{"formula": "single W adatom on one pseudomorphic layer of Ir grown on Cu(111)", "xc": "transition-state theory on r²SCAN+rVV10", "remark": "not checked against measurements; the search for paths was incomplete; the adatom is metastable, as it's lower once it enters or rearranges the surface; a saddle lies slightly off the traced path; the adatom is partly embedded, or the surface buckles under it; the added element's arrangement is assumed; the prefactor is assumed, and may be tenfold off", "exchange rate per path with a surface atom at 25 °C [s⁻¹]": 110, "exchange rate per path with a surface atom at 100 °C [s⁻¹]": 20000, "exchange rate per path with a surface atom at 250 °C [s⁻¹]": 8.1e+06, "exchange rate per path with a surface atom at 400 °C [s⁻¹]": 2.4e+08}
{"formula": "lone Zn ad-atom on Mo(211)", "xc": "transition-state theory on PBEsol with r²SCAN+rVV10's prefactor", "remark": "the same calculation in r2SCAN+rVV10 missed its lab check on barriers; the prefactor is assumed, and may be tenfold off", "exchange rate per path with a surface atom at 25 °C [s⁻¹]": 1.6e-15, "exchange rate per path with a surface atom at 100 °C [s⁻¹]": 4.7e-10, "exchange rate per path with a surface atom at 250 °C [s⁻¹]": 0.00079, "exchange rate per path with a surface atom at 400 °C [s⁻¹]": 2.2}